{"formula": "La3AuZn2", "case": "film with its surfaces parallel to the (110) planes, ca. 8 Å thick", "xc": "DFT-r2SCAN", "work function [eV]": 3.09}
{"formula": "Mn2AuC", "sg": "R-3m", "case": "(11-20) surface, 4.3 Å film", "xc": "HSE03", "remark": "doubtful", "work function [eV]": 4.08}
{"formula": "Ni3Cu (1 1 0) surface", "sg": "No. 123", "case": "film 7.0 angstroms in thickness", "xc": "vdW-DF-cx", "work function [eV]": 4.76}
{"formula": "SbSe2", "case": "Si-on-Sb substitution (SiSb) in a sheet, substituted fraction x = 1/12", "xc": "DFT-r2SCAN", "work function [eV]": 5.41}
{"formula": "Ca8Ga2Si (1 0 0) surface", "sg": "No. 12", "case": "film 8.5 angstroms in thickness", "xc": "DFT-HSE06", "work function [eV]": 2.75}
{"formula": "TaPt2SSe5", "sg": "No. 8", "case": "2D sheet, 2-layer", "xc": "DFT (LDA)", "remark": "doubtful", "work function [eV]": 4.65}
{"formula": "BaAuNiSn2", "case": "(100) film, about 9 Å thick (on the ordered crystal's own axes), with In for the outermost Sn", "xc": "HSE12s", "work function [eV]": 3.54}
{"formula": "SrIr2Ge2 (1 0 0) surface", "sg": "No. 139", "case": "film 8.4 angstroms in thickness", "xc": "DFT-PBEsol", "work function [eV]": 4.03}
{"formula": "AlCu (0 1 0) surface", "sg": "No. 11", "case": "film 11.9 angstroms in thickness", "xc": "DFT (LDA)", "work function [eV]": 4.88}
{"formula": "HfMn6Sn6 (10-11) surface", "sg": "No. 191", "case": "film 8.2 angstroms in thickness", "xc": "DFT-r2SCAN", "remark": "doubtful", "work function [eV]": 4.40}
{"formula": "BaSrPt (1 1 0) surface", "sg": "No. 216", "case": "film 21.0 angstroms in thickness", "xc": "DFT (LDA)", "work function [eV]": 2.66}
{"formula": "CaHg2", "sg": "P6/mmm", "case": "(11-20) surface, 7.3 Å film", "xc": "DFT-HSE06", "work function [eV]": 3.74}
{"formula": "CaYPt4Sn2", "sg": "P-6m2", "case": "(11-20) surface, 9.0 Å film", "xc": "HISS", "work function [eV]": 4.14}
{"formula": "GaGe2Bi (1 1 0) surface", "sg": "No. 122", "case": "film 10.6 angstroms in thickness", "xc": "DFT-PBEsol", "work function [eV]": 4.27}
{"formula": "Y2PdGa (1 1 0) surface", "sg": "No. 225", "case": "film 5.0 angstroms in thickness", "xc": "DFT (LDA)", "work function [eV]": 3.42}
{"formula": "Ca3AgIn2 (1 1 0) surface", "sg": "No. 123", "case": "film 13.1 angstroms in thickness", "xc": "r2SCAN+SOC", "work function [eV]": 3.22}
{"formula": "Mn5Co2", "sg": "C2/c", "case": "(110) surface, 7.9 Å film", "xc": "SOGGA", "remark": "doubtful", "work function [eV]": 4.36}
{"formula": "Hf3NiGe2 (1 0 0) surface", "sg": "No. 62", "case": "film 10.6 angstroms in thickness", "xc": "DFT-r2SCAN", "work function [eV]": 4.26}
{"formula": "Ti2Pt3Zn", "sg": "C2/m", "case": "(100) surface, 4.1 Å film", "xc": "SOGGA", "work function [eV]": 4.18}
{"formula": "V5Mo2 (1 0 0) surface", "sg": "No. 12", "case": "film 13.4 angstroms in thickness", "xc": "DFT-PBEsol", "work function [eV]": 3.91}
{"formula": "ZrCu2In", "sg": "Fm-3m", "case": "(110) surface, 6.7 Å film", "xc": "DFT-r2SCAN", "work function [eV]": 4.45}
{"formula": "Zr2N (0 0 1) surface", "sg": "No. 141", "case": "film 7.1 angstroms in thickness", "xc": "DFT-r2SCAN", "work function [eV]": 3.25}
{"formula": "SrYPt2P2 (11-20) surface", "sg": "No. 164", "case": "film 6.1 angstroms in thickness", "xc": "r2SCAN+SOC", "work function [eV]": 3.96}
{"formula": "Ag5Cu (1 1 0) surface", "sg": "No. 123", "case": "film 6.0 angstroms in thickness", "xc": "DFT-HSE06", "work function [eV]": 4.20}